Calculations on grain boundary diffusion of Al along the Σ7 (321)[-111] symmetric tilt boundary in fcc Cu with DFT (PBEsol) (remark: the same calculation in r2SCAN missed its lab check) yield an Al–V pair migration energy along [-111] (Cu sites) of 0.85 eV, an Al–V pair migration energy along [1-45] (Cu sites) of 0.85 eV, an Al interstitial(cy) migration barrier along [-111] of 1.01 eV and an Al interstitial(cy) migration barrier along [1-45] of 1.01 eV.